r2SCAN + T-matrix and Boltzmann transport gives a Fe_{C} center in diamond (carbon) (+1 charge state with 1 unpaired e⁻, excluding scattering by free carriers) (remark: this method missed its lab check on dopants that give free carriers; leaves out scattering by the defect's spin or reorientation) a defect concentration at which κ_latt(300 K) is 10% below its defect-free value of 1.6e+18 cm⁻³ and a defect concentration at which κ_latt(300 K) is 50% below its defect-free value of 2.5e+19 cm⁻³. r2SCAN gives a Ga vacancy near the Si₃N₄ interface on both polar faces of Al₀.₂₅Ga₀.₇₅N (Al₀.₂₅Ga₀.₇₅N side of interface 1 (metal face (0001), against Si₃N₄), 0.7 Å deep, coordinated by 4 N) (remark: one site in one model; a metastable level in HSE06; includes a wider rearrangement of the stack; the same calculation in HSE06 missed its lab check) an E(+1/0) − E_V, with E_V of Al₀.₂₅Ga₀.₇₅N of 1.63 eV. HISS gives interstitial O near the a-HfO₂/a-InGaZnO₄ interface (0.7 Å past interface 1 into the amorphous InGaZnO₄, for q = +1 bound to 1 In + 1 O, for q = -2 bound to 1 Ga + 1 In + 1 Zn) (remark: one site in one model; includes a wider rearrangement of the stack; the defect moves or rebonds away from this site; not converged with the cell's size; its depth differs with its charge; the same calculation in HSE06 missed its lab check) an effective correlation energy U_eff at charge state -1 of -1.03 eV. LC-ωPBE-D3(BJ)/SMD//B3LYP-D4 gives the reaction of HF with Si(GeH₃)(OH)₂–GeH₃ (model compound for SiGe) that cleaves the Si–Ge linkage in aqueous solution (with 6 extra explicit water molecules and 1 M etchant, via an associative route) (remark: this method missed its lab check) a G(product complex) − G(separated reactants) at 25 °C of -82.3 kJ/mol. optB88-vdW//rev-vdW-DF2 gives the reaction Al(C2H5)* → Al* + C2H5* on Al-terminated NiAl(100) (remark: the same calculation in rev-vdW-DF2 missed its lab check; the barrier may be too low, as DFT didn't follow the whole path) an E_TS − E_IS, with the adsorbed reactant as initial state of 0.71 eV. r2SCAN predicts that Zn migration by the interstitial mechanism in wurtzite BeO in P63mc (path: the lowest for long-range travel within one plane, charge +2) (remark: not checked against measurements) has a ΔP_min, lowest principal value of the transition-state elastic dipole tensor less the orientational average of the ground-state one (P > 0 for expansion) of -1.3 eV, a ΔP_2 (ΔP_1 ≤ ΔP_2 ≤ ΔP_3), principal values of the saddle-point elastic dipole minus the orientation-averaged ground-state dipole, positive = expansive of 0.8 eV and a maximum eigenvalue of the elastic dipole difference P_saddle − ⟨P_gs⟩, with ⟨ ⟩ the average over orientations (positive = expansive) of 3.7 eV. transition-state theory with Eckart tunneling on ωB97M-V//ωB97X-D3(BJ) gives the ligand-exchange pathway from Pt(CH₂CHCH₂)₂ + BH₃ to PtH(CH₂CHCH₂) + BH₂CH₂CHCH₂ in the gas phase (remark: not checked against measurements) a log₁₀ reaction probability per collision (100 °C, high-pressure limit) of -9.3, a log₁₀ reaction probability per collision (200 °C, high-pressure limit) of -6.7, a log₁₀ reaction probability per collision (300 °C, high-pressure limit) of -5.4 and a log₁₀ reaction probability per collision (400 °C, high-pressure limit) of -5.0. r2SCAN+rVV10//rev-vdW-DF2 gives the reaction Ir(MeCp)(chd)* → Ir(chd)* + (MeCp)* on Ir(111) precovered with 5.6 NH per nm² (1.61 nm² cell, chd: 1,3-cyclohexadiene) (remark: the same calculation in rev-vdW-DF2 missed its lab check on clean surfaces' barriers; the layer has a lower arrangement that the search missed; the search may have missed a lower arrangement of the layer; the clean surface's value is doubtful; DFT didn't follow the whole path; it binds differently on the clean surface) an E_TS(covered) − E_TS(clean), both relative to the gas phase of 2.10 eV. PBEsol predicts that the band of the O-H stretch of hydrogen-bonded OH bonded to two Zn (mixed with the O-H stretch of hydrogen-bonded OH bonded to In and Zn; one mode per cell) at the reacting site before the step O-H* + O-SiH2(NEt2)* → (O)2SiH2* + HNEt2 (earlier: SiH2(NEt2)2 binds at O-H and loses NEt2 as HNEt2) on amorphous InGaZnO₄ surface model (OH coverage = 6.9 nm⁻²) (1.2 nm² supercell) (remark: one small patch, and a learned potential made the glass) has an average interatomic distance in the bonds that stretch of 0.989 Å. r2SCAN gives the (V_{O} + V_{O}) complex in ordered Hf₀.₅Zr₀.₅O₂ in Pc, #7 (O site with Hf×2, Zr×1 at ⟨d⟩ = 2.11 Å plus O site with Hf×2, Zr×2 at ⟨d⟩ = 2.19 Å, spin moment 1 μB at q = +3, 0 μB at q = +2, metastable configuration for q = +3) (remark: one charge is never the lowest (negative U); the pair isn't bound at some charges; the host also self-traps holes; such energies were too low in their lab check) a vertical emission energy for radiative hole capture at charge state +2 of 1.88 eV and a vertical photoionization energy for hole emission from charge state +3 of 3.69 eV. PBEsol gives Si diffusion along the Σ3 (110) twist grain boundary in bcc Mo (remark: the same calculation in r2SCAN missed its lab check) a ΔE_sub of Si relative to the most stable Si state there of 0.00 eV, an energy of the Si_Mo–V_Mo pair relative to the most stable Si state there of 2.38 eV and an E(Si interstitial or interstitialcy) − E(most stable Si state there) of 3.76 eV. DD-RSH-CAM predicts that a Hᵢ center in 2H-molybdenum(IV) telluride (remark: this method missed its lab check) has a highest stable charge state of 1 e and a lowest charge state that is stable of 0.00 e. HSE06 gives threefold-coordinated Si atom bonded to two Si and one O, close to the HfO₂/Si(001) interface (0.6 Å into the Si from interface 2, the lower (001) face of Si against HfO2, total charge 0, reaction: among the atoms of Si• + HF, a step that breaks Hf-F and O-Hf and forms Si-F) (remark: one path at one site in one model; a more direct path may be much lower; the reactants have a lower arrangement; not checked against measurements) a forward reaction barrier of 0.49 eV. HSE06 gives the (Oᵢ + S_{Ge}) complex in Ge (germanium) (at the measured lattice, charge +1, spin 1/2, about C1 symmetry, nucleus: S with 3 Ge at 2.34 to 2.47 Å, part of the defect, 2.88 Å from the atom with the most spin) (remark: the isotropic part lacks core polarization) a smallest-magnitude principal value of the ³³S hyperfine tensor of 153 MHz, a ³³S principal hyperfine coupling constant of intermediate magnitude of 154 MHz and a largest-magnitude principal value of the ³³S hyperfine tensor of 167 MHz. r2SCAN+rVV10 gives tetragonal (P42/nmc) ZrO2 with Al on 12.5% of the cation sites and compensating vacancies on 3.12% of the O sites (clamped to the polar phase's (001) plane at +2% biaxial strain, in its own lowest orientation, one quasi-random Zr28Al4O62 cell) (remark: not checked against measurements; the tetragonal cell is distorted, and is tetragonal only on average) a one third of the trace of the optical dielectric tensor of 4.70. r2SCAN predicts that Os migration by the vacancy mechanism in NiSi2 in Fm-3m (on Ni's site, paired with a vacancy of Ni, rich limits set by the pure elements or spontaneous vacancies, ignoring other compounds) (remark: this method missed its lab check; diffusion in real samples may be far faster) has a Ni-rich activation energy for diffusion via equilibrium vacancies of 6.44 eV and a Si-rich activation energy for diffusion via equilibrium vacancies of 6.11 eV. r2SCAN with a full core hole gives an O atom (neighbours Zn at 2.08 Å (which has 4 O), In at 2.11 Å (4 O), In at 2.11 Å (5 O), In at 2.35 Å (6 O); 1.98 Å from the defect) at an O vacancy (charge +2; the missing O was bonded to 2 In and 2 Zn; nearest metals Zn at 2.1 Å, In at 2.3 Å, In at 2.3 Å, Zn at 2.4 Å and Zn at 3.5 Å) in amorphous mixed oxide of indium, gallium and zinc in the atomic proportions 2:1:3 (remark: such values missed their lab check; a learned potential made the glass) an O K-edge absorption onset shift relative to the same atom without the defect of -0.31 eV and an O K-edge XANES centroid shift (same atom, with defect minus without) of -0.02 eV. r2SCAN predicts that a Ga atom (bonded to 5 O; 2.49 Å from the defect) at interstitial H (charge +1; as a hydroxyl; nearest metals Ga at 2.5 Å, Ga at 2.5 Å, Zn at 2.6 Å, In at 2.7 Å and In at 2.7 Å) in amorphous In-Ga-Zn oxide (In:Ga:Zn = 2:1:2) (remark: not checked against measurements; a learned potential made the glass; includes a lasting rearrangement of the glass; without the cell's charged background, about 0.2 eV higher per unit of positive charge; with the core hole its sign may differ) has a Ga 1s XPS binding energy shift (initial-state approximation) referenced to the mean of all Ga sites in the defect-free film of 0.13 eV and an initial-state contribution to the Ga 1s binding energy shift, referenced to the same atom with no defect present of 0.19 eV. r2SCAN+rVV10 gives wurtzite GaN co-doped with Be (12.5% of cation sites) and Sn (12.5% of cation sites) (zero stress, one Ga₃₆Be₆Sn₆N₄₈ SQS supercell, coherent switching path through the planar layered-hexagonal structure) (remark: this method missed its lab check; real films switch at far lower fields) an intrinsic coercive field from the maximum slope of the switching path, forward of 32.7 MV/cm and a theoretical intrinsic coercivity from the steepest slope of the polarization-reversal path, backward of 32.9 MV/cm. ωB97M-V//ωB97X-D3(BJ) gives the gas-phase dissociative ionization e⁻ + LaCl2(OtBu) → LaCl2 + OtBu⁺ (rearranged) + 2 e⁻ (remark: not checked against measurements) a minimum energy thermochemically required for the reaction at 0 K of 10.99 eV. ωB97X-D3(BJ) gives gaseous W(OH)BrCl4 a dipole moment of 2.03 D. HSE06 on r2SCAN geometries gives an O atom (bonded to 2 In, 1 Ga and 1 Zn; 3.18 Å from the defect) at interstitial H (charge -1; as H on metal; nearest metals In at 1.9 Å, In at 1.9 Å, Ga at 3.2 Å, Ga at 3.3 Å and Ga at 3.3 Å) in amorphous In-Ga-Zn oxide (In:Ga:Zn = 3:1:1) (remark: such values missed their lab check; a learned potential made the glass; usually not the lowest form at this charge) an oxygen-17 quadrupolar coupling C_Q of 2.74 MHz. HSE06 gives a Cd_{Hf} center in hafnon (hafnium(IV) silicate) (remark: this charge state isn't settled) a nearest-neighbour distance d_NN of Cd (neighbour: O), charge +2 of 2.05 Å, a Cd displacement from the ideal lattice site, charge state +2 of 0.35 Å, a nearest-neighbour distance d_NN of Cd (neighbour: O), charge 0 of 2.14 Å, a Cd displacement from the ideal lattice site, charge state 0 of 0.24 Å, a nearest-neighbour distance d_NN of Cd (neighbour: O), charge -2 of 2.21 Å and a Cd displacement from the ideal lattice site, charge state -2 of 0.00 Å. r2SCAN+rVV10 gives one Ne atom in amorphous TiSi2O6 (remark: not checked against measurements; a learned potential made the glass) a 5-cell median of the bottleneck energy on the easiest permeation path through the glass, relative to the permeant in vacuum of 0.36 eV and an activation energy for permeation with ZPE correction (peak of the most favourable route through the glass, measured from the free gas, median across 5 cells) of 0.39 eV.